Simulation summary

formula; space group; case; functional; remark; result
1T-HfTe2; P-3m1; -; SCAN; -; density of states N(E) averaged over approximately E_F ± 0.4 eV 0.230 states/eV per atom
Ta3NbPd8; C2/m; -; DFT-PBEsol; -; "density of states N(E) averaged over approximately E_F ± 0.4 eV 0.601 states/eV per atom; polycrystalline shear modulus in the Voigt-Reuss-Hill approximation 87.53 GPa; Hill Young's modulus E_H 233.0 GPa; maximum zone-centre vibrational frequency of the computational cell 216.8 cm-1; formation energy referenced to the Immm phases of TaPd2 and NbPd2 -0.016 meV atom⁻¹; Voigt-Reuss-Hill Poisson ratio ν_VRH 0.331"
Co4Al4SiGe; C2/m; -; hybrid DFT (HSE06); -; density of states N(E) averaged over approximately E_F ± 0.4 eV 0.426 states/eV per atom
cubic Cr2Ru; Fd-3m, #227; -; N12; -; density of states N(E) averaged over approximately E_F ± 0.4 eV 0.873 states/eV per atom
SrCaSb4; P-1; +1% biaxial strain in the (001) plane; optB88-vdW; doubtful; density of states N(E) averaged over approximately E_F ± 0.4 eV 0.290 states/eV per atom
orthorhombic MnInAl; Pmmm, #47; -; DFT-PBEsol; -; "density of states N(E) averaged over approximately E_F ± 0.4 eV 0.605 states/eV per atom; polycrystalline shear modulus in the Voigt-Reuss-Hill approximation 58.37 GPa; Hill Young's modulus E_H 145.5 GPa; maximum atom-resolved spin moment 1.890 μ_B; Voigt-Reuss-Hill Poisson ratio ν_VRH 0.246; v_L (polycrystal) 5.347 km s⁻¹"
In4Pb3GeTe4; Cm; -; r²SCAN+rVV10; -; "density of states N(E) averaged over approximately E_F ± 0.4 eV 0.109 states/eV per atom; maximum zone-centre vibrational frequency of the computational cell 219.8 cm-1; formation energy referenced to the R-3m phases of InGeTe and InPbTe 1.419 meV atom⁻¹"
monoclinic TiVMoTe6; Cm, #8; -; HSE12s; -; density of states N(E) averaged over approximately E_F ± 0.4 eV 0.365 states/eV per atom
MgGaN; P4/nmm; -; AM05; -; density of states N(E) averaged over approximately E_F ± 0.4 eV 0.077 states/eV per atom
Y4HfZrZn6; C2/m; -; SG4; -; density of states N(E) averaged over approximately E_F ± 0.4 eV 0.895 states/eV per atom
trigonal NbWTiO9; P3m1, #156; at the lattice parameters of NbWIrO9; optB86b-vdW; -; "density of states N(E) averaged over approximately E_F ± 0.4 eV 0.653 states/eV per atom; maximum atom-resolved spin moment 0.000 μ_B"
orthorhombic NiInSn; Ima2, #46; -; DFT (r2SCAN); -; "density of states N(E) averaged over approximately E_F ± 0.4 eV 0.415 states/eV per atom; maximum zone-centre vibrational frequency of the computational cell 200.3 cm-1"
trigonal WTiSe3Te; P3m1, #156; (0001) in-plane biaxial strain of -4.5%; optB88-vdW; -; density of states N(E) averaged over approximately E_F ± 0.4 eV 0.452 states/eV per atom
tetragonal Sr2Ir2GaSi; P4mm, #99; -; hybrid DFT (HSE06); -; density of states N(E) averaged over approximately E_F ± 0.4 eV 0.410 states/eV per atom
orthorhombic SrMg2AuAg; Fmm2, #42; -; DFT (LDA); -; density of states N(E) averaged over approximately E_F ± 0.4 eV 0.494 states/eV per atom
Ti3Ta3Al2C4; P-3m1; -; DFT (r2SCAN); -; density of states N(E) averaged over approximately E_F ± 0.4 eV 0.291 states/eV per atom
tetragonal IrGaO4; I41md, #109; -; rMS-RPBEl; -; density of states N(E) averaged over approximately E_F ± 0.4 eV 0.384 states/eV per atom
monoclinic Pb2Ge7Si; Cm, #8; -; hybrid DFT (HSE06); -; density of states N(E) averaged over approximately E_F ± 0.4 eV 0.053 states/eV per atom
hexagonal ScRh3B2; P6/mmm, #191; -; HISS; -; density of states N(E) averaged over approximately E_F ± 0.4 eV 0.262 states/eV per atom
rhombohedral ZrRh3; R-3m, #166; -; r²SCAN+SOC; -; density of states N(E) averaged over approximately E_F ± 0.4 eV 0.839 states/eV per atom
monoclinic Ta10AgAu; C2/m, #12; -; DFT (LDA); -; density of states N(E) averaged over approximately E_F ± 0.4 eV 0.936 states/eV per atom
rhombohedral B7P2N3Sb2; R3m, #160; -; DFT-PBEsol; -; density of states N(E) averaged over approximately E_F ± 0.4 eV 0.169 states/eV per atom
HfMoCN; P-6; -; DFT (r2SCAN); -; density of states N(E) averaged over approximately E_F ± 0.4 eV 0.422 states/eV per atom
monoclinic In3Se2S2; C2/m, #12; -; DFT (LDA); -; density of states N(E) averaged over approximately E_F ± 0.4 eV 0.201 states/eV per atom
triclinic Pd2CuZn; P-1, #2; -; hybrid DFT (HSE06); -; density of states N(E) averaged over approximately E_F ± 0.4 eV 0.303 states/eV per atom
trigonal Au9InSb2; P-3m1, #164; -; hybrid DFT (HSE06); doubtful; density of states N(E) averaged over approximately E_F ± 0.4 eV 0.270 states/eV per atom
tetragonal Sn8GeSi; I-4, #82; -; DFT (r2SCAN); -; "density of states N(E) averaged over approximately E_F ± 0.4 eV 0.038 states/eV per atom; maximum zone-centre vibrational frequency of the computational cell 323.7 cm-1; formation energy referenced to the I-4 phases of Ge9Si and Sn9Si 10.22 meV atom⁻¹"
tetragonal Ta3W2Cu; P4/mmm, #123; -; DFT (LDA); -; density of states N(E) averaged over approximately E_F ± 0.4 eV 0.824 states/eV per atom
monoclinic Ti2Mg; C2/m, #12; -; DFT-PBEsol; doubtful: the average over energy may be far from the value at the Fermi level itself, and can even change the other way; density of states N(E) averaged over approximately E_F ± 0.4 eV 0.753 states/eV per atom
monoclinic Nb6C2ON3; Cm, #8; (001) in-plane biaxial strain of -1.2%; DFT (r2SCAN); -; "density of states N(E) averaged over approximately E_F ± 0.4 eV 0.146 states/eV per atom; strain energy E_s 5.933 meV atom⁻¹; average in-plane stress (tensile positive) -6.921 GPa"
tetragonal Ba6InGaO10; I-42m, #121; (001) in-plane biaxial strain of +3%; OFR2; -; density of states N(E) averaged over approximately E_F ± 0.4 eV 1.140 states/eV per atom
FePd2Pt; P4/mmm; -; DFT-PBEsol; -; "density of states N(E) averaged over approximately E_F ± 0.4 eV 1.049 states/eV per atom; degree of spin polarisation around E_F -44.80 %; maximum zone-centre vibrational frequency of the computational cell 256.2 cm-1; maximum atom-resolved spin moment 3.285 μ_B; formation energy referenced to the Pm-3m phases of FePt3 and FePd3 -8.819 meV atom⁻¹"